r²SCAN gives trigonal In2AlP2As [P3m1, #156] a mean electron mass of 0.09 m_e.
PBEsol gives monoclinic Cs2PdI2F4 [C2/m, #12] (remark: doubtful) a mean electron mass of 0.19 m_e.